{"formula": "Ba3WInP4", "sg": "#2", "xc": "r2SCAN meta-GGA", "enthalpy of formation [eV per atom]": -0.88}
{"formula": "PtZrIrS5", "sg": "#12", "xc": "r²SCAN+rVV10", "net magnetic moment μ [Bohr magnetons per atom]": 0.00}